First-principles data

* decomposition of adsorbed CCHCHCO to adsorbed CHCHC and adsorbed CO on the Ru(101̄1) surface: harmonic transition-state theory on optB88-vdW//rev-vdW-DF2 (remark: the same calculation in rev-vdW-DF2 missed its lab check on barriers) log10 of the forward rate coefficient in s⁻¹ at 200 °C 5.6, log10 of the forward rate coefficient in s⁻¹ at 300 °C 7.1, log10 of the forward rate coefficient in s⁻¹ at 400 °C 8.2, log10 of the reverse rate coefficient in s⁻¹ per surface site at 300 °C, for unit coverages of the reacting species 1.8
* the reaction Mo(CH3NCH2)(N(CH3)2)* → Mo(N(CH3)2)* + CH3NCH2* on Mo(321): harmonic transition-state theory on optB88-vdW//rev-vdW-DF2 (remark: the same calculation in rev-vdW-DF2 missed its lab check on barriers) log10 of the forward rate coefficient in s⁻¹ at 200 °C 5.3, log10 of the forward rate coefficient in s⁻¹ at 300 °C 6.7, log10 of the forward rate coefficient in s⁻¹ at 400 °C 7.7, log10 of the reverse rate coefficient in s⁻¹ per surface site at 300 °C, for unit coverages of the reacting species 7.7
* the reaction CH3C(CH3)CH3* → CH3C(CH2)CH3* + H* on Al-terminated RuAl(100): harmonic transition-state theory on r2SCAN+rVV10//rev-vdW-DF2 (remark: the same calculation in rev-vdW-DF2 missed its lab check on barriers) log10 of the forward rate coefficient in s⁻¹ at 200 °C -1.9, log10 of the forward rate coefficient in s⁻¹ at 300 °C 0.8, log10 of the forward rate coefficient in s⁻¹ at 400 °C 2.7, log10 of the reverse rate coefficient in s⁻¹ per surface site at 300 °C, for unit coverages of the reacting species 5.8
* the reaction SiHF2* → SiF2* + H* on Si-terminated tetragonal MoSi2(112): harmonic transition-state theory on optB88-vdW//rev-vdW-DF2 (remark: the same calculation in rev-vdW-DF2 missed its lab check on barriers; no saddle, as the path falls straight to the products) log10 of the forward rate coefficient in s⁻¹ at 200 °C 7.5, log10 of the forward rate coefficient in s⁻¹ at 300 °C 8.3, log10 of the forward rate coefficient in s⁻¹ at 400 °C 8.8, log10 of the reverse rate coefficient in s⁻¹ per surface site at 300 °C, for unit coverages of the reacting species 7.6
* *HCN → *CH + *N on NiSi₂(111) (Si-terminated): harmonic transition-state theory on rev-vdW-DF2 (remark: this method missed its lab check on barriers; only an estimate, as no saddle converged) log10 of the forward rate coefficient in s⁻¹ at 200 °C -9.1, log10 of the forward rate coefficient in s⁻¹ at 300 °C -5.2, log10 of the forward rate coefficient in s⁻¹ at 400 °C -2.5, log10 of the reverse rate coefficient in s⁻¹ per surface site at 300 °C, for unit coverages of the reacting species 2.6, log10 of the reactive uptake coefficient per gas-surface collision at T = 300 °C -15.1
* surface step TiBr* + H* → Ti* + HBr* on TiN(100) terminated by both N and Ti: harmonic transition-state theory on rev-vdW-DF2 (remark: this method missed its lab check on barriers; freeing the products takes more than this barrier; no saddle, and the path may rise further; a reactant or product has no intact minimum) log₁₀(k_1/s⁻¹), forward step, per site with θ = 1 for each adsorbed reactant, T = 200 °C -9.5, log₁₀(k_1/s⁻¹), forward step, per site with θ = 1 for each adsorbed reactant, T = 300 °C -5.7, log₁₀(k_1/s⁻¹), forward step, per site with θ = 1 for each adsorbed reactant, T = 400 °C -3.0
* CH₂CHCHCH₂* dissociation to CH₂CHCCH₂* + H* at the (211) surface of iridium: harmonic transition-state theory on optB88-vdW//rev-vdW-DF2 (remark: the same calculation in rev-vdW-DF2 missed its lab check on barriers) log10 of the forward rate coefficient in s⁻¹ at 200 °C 3.8, log10 of the forward rate coefficient in s⁻¹ at 300 °C 5.4, log10 of the forward rate coefficient in s⁻¹ at 400 °C 6.5, log10 of the reverse rate coefficient in s⁻¹ per surface site at 300 °C, for unit coverages of the reacting species 7.3, log10 of the reactive uptake coefficient per gas-surface collision at T = 300 °C 0.0
* *Al(CH₃CH(CH₂)CH₃)3Cl → *Al(CH₃CH(CH₂)CH₃)3 + *Cl over θ-CuAl₂(001) (Al-terminated): harmonic transition-state theory on optB88-vdW//rev-vdW-DF2 (remark: the same calculation in rev-vdW-DF2 missed its lab check on barriers; no saddle was found on the path) log10 of the forward rate coefficient in s⁻¹ at 200 °C 8.3, log10 of the forward rate coefficient in s⁻¹ at 300 °C 9.4, log10 of the forward rate coefficient in s⁻¹ at 400 °C 10.2, log10 of the reverse rate coefficient in s⁻¹ per surface site at 300 °C, for unit coverages of the reacting species 9.7
* ligand dissociation step Al(CH₃CH(CH₂)CH₃)Br₂_ads → AlBr₂_ads + CH₃CH(CH₂)CH₃_ads on the Al-terminated Al₃Ti(110) slab: harmonic transition-state theory on rev-vdW-DF2 (remark: this method missed its lab check on barriers) log10 of the forward rate coefficient in s⁻¹ at 200 °C 7.9, log10 of the forward rate coefficient in s⁻¹ at 300 °C 8.6, log10 of the forward rate coefficient in s⁻¹ at 400 °C 9.2, log10 of the reverse rate coefficient in s⁻¹ per surface site at 300 °C, for unit coverages of the reacting species 10.5, log10 of the reactive uptake coefficient per gas-surface collision at T = 300 °C 0.0
* cyclo[C(O)CCHCHCCHCHCH₂](ads) → CCHCHCCHCHCH₂CO(ads) on Rh(211): harmonic transition-state theory on RPBE//rev-vdW-DF2 log10 of the forward rate coefficient in s⁻¹ at 200 °C 9.7, log10 of the forward rate coefficient in s⁻¹ at 300 °C 10.3, log10 of the forward rate coefficient in s⁻¹ at 400 °C 10.7, log10(k_rev/s⁻¹) at 300 °C 0.2
* reaction Ti(N(CH3)2)4* + H* → Ti(N(CH3)2)3* + HN(CH3)2* on Si-terminated C54-TiSi2(111): harmonic transition-state theory on rev-vdW-DF2 (remark: this method missed its lab check on barriers; a lower path, on which other bonds change too, may exist; the barrier may be far too high, as the path may not begin at the reactant's lowest pose; only an estimate, as no saddle converged) log₁₀(k_1/s⁻¹), forward step, per site with θ = 1 for each adsorbed reactant, T = 200 °C 2.2, log₁₀(k_1/s⁻¹), forward step, per site with θ = 1 for each adsorbed reactant, T = 300 °C 4.5, log₁₀(k_1/s⁻¹), forward step, per site with θ = 1 for each adsorbed reactant, T = 400 °C 6.1, log10 of the reverse rate coefficient in s⁻¹ per surface site at 300 °C, for unit coverages of the reacting species 3.1
* the reaction CH2NH* → CHNH* + H* on Al/Ni-terminated NiAl(110): harmonic transition-state theory on RPBE//rev-vdW-DF2 log10 of the forward rate coefficient in s⁻¹ at 200 °C 8.3, log10 of the forward rate coefficient in s⁻¹ at 300 °C 9.2, log10 of the forward rate coefficient in s⁻¹ at 400 °C 9.8, log10 of the reverse rate coefficient in s⁻¹ per surface site at 300 °C, for unit coverages of the reacting species 8.2, log10 of the reactive uptake coefficient per gas-surface collision at T = 300 °C -6.1
* Ti(C₂H₄)Br₃(ads) → TiBr₃(ads) + C₂H₄(ads) on γ-TiAl(110) with Al termination: harmonic transition-state theory on r2SCAN+rVV10//rev-vdW-DF2 (remark: the same calculation in rev-vdW-DF2 missed its lab check on barriers; the slab's lower magnetic state isn't used) log10 of the forward rate coefficient in s⁻¹ at 200 °C 6.4, log10 of the forward rate coefficient in s⁻¹ at 300 °C 7.6, log10 of the forward rate coefficient in s⁻¹ at 400 °C 8.5
* the reaction Ta(N(CH3)2)(NH)* + H* → Ta(NH)* + HN(CH3)2* on N-terminated ε-TaN(10-11): harmonic transition-state theory on optB88-vdW//rev-vdW-DF2 (remark: the same calculation in rev-vdW-DF2 missed its lab check on barriers; the saddle is only one stage's, and another may be higher; DFT didn't follow the whole path) log₁₀(k_1/s⁻¹), forward step, per site with θ = 1 for each adsorbed reactant, T = 200 °C -8.9, log₁₀(k_1/s⁻¹), forward step, per site with θ = 1 for each adsorbed reactant, T = 300 °C -4.9, log₁₀(k_1/s⁻¹), forward step, per site with θ = 1 for each adsorbed reactant, T = 400 °C -2.1, log10 of the reverse rate coefficient in s⁻¹ per surface site at 300 °C, for unit coverages of the reacting species 4.8
* bond scission in Mo(NH₃)(CO)₄* to give Mo(NH₃)(CO)₃* and CO* on a β-Mo₂N(001) slab terminated by Mo and N atoms: harmonic transition-state theory on rev-vdW-DF2 (remark: this method missed its lab check on barriers; only an estimate, as no saddle converged) log10 of the forward rate coefficient in s⁻¹ at 200 °C 8.5, log10 of the forward rate coefficient in s⁻¹ at 300 °C 9.1, log10 of the forward rate coefficient in s⁻¹ at 400 °C 9.5, log10 of the reverse rate coefficient in s⁻¹ per surface site at 300 °C, for unit coverages of the reacting species 7.3
* reaction Rh(C2H4)2(Cp)* → Rh(C2H4)2* + (Cp)* on Al/Rh-terminated RhAl(110): harmonic transition-state theory on rev-vdW-DF2 (remark: this method missed its lab check on barriers; the saddle is mainly another motion than the bond's breaking) log10 of the forward rate coefficient in s⁻¹ at 200 °C 1.9, log10 of the forward rate coefficient in s⁻¹ at 300 °C 3.7, log10 of the forward rate coefficient in s⁻¹ at 400 °C 5.0, log10 of the reverse rate coefficient in s⁻¹ per surface site at 300 °C, for unit coverages of the reacting species -10.2, log10 of the reactive uptake coefficient per gas-surface collision at T = 300 °C -7.1
* AlH(N(CH₃)₃)* dissociation to Al(N(CH₃)₃)* and H* on the Cu(111) surface: harmonic transition-state theory on RPBE//rev-vdW-DF2 log10 of the forward rate coefficient in s⁻¹ at 200 °C 9.1, log10 of the forward rate coefficient in s⁻¹ at 300 °C 9.7, log10 of the forward rate coefficient in s⁻¹ at 400 °C 10.2, log10 of the reverse rate coefficient in s⁻¹ per surface site at 300 °C, for unit coverages of the reacting species 11.1
* scission of surface-bound Co(CH₂CHCH₂)(CO) into surface-bound Co(CH₂CHCH₂) and CO on the Co/Si termination of CoSi(100): harmonic transition-state theory on rev-vdW-DF2 (remark: this method missed its lab check on barriers) log10 of the forward rate coefficient in s⁻¹ at 200 °C 9.4, log10 of the forward rate coefficient in s⁻¹ at 300 °C 10.2, log10 of the forward rate coefficient in s⁻¹ at 400 °C 10.7, log10 of the reverse rate coefficient in s⁻¹ per surface site at 300 °C, for unit coverages of the reacting species 8.4
* *SiH₂F → *SiHF + *H on NbSi₂(101̄2) (Si-terminated): harmonic transition-state theory on optB88-vdW//rev-vdW-DF2 (remark: the same calculation in rev-vdW-DF2 missed its lab check on barriers; further bonds break past the saddle) log10 of the forward rate coefficient in s⁻¹ at 200 °C 10.5, log10 of the forward rate coefficient in s⁻¹ at 300 °C 11.0, log10 of the forward rate coefficient in s⁻¹ at 400 °C 11.3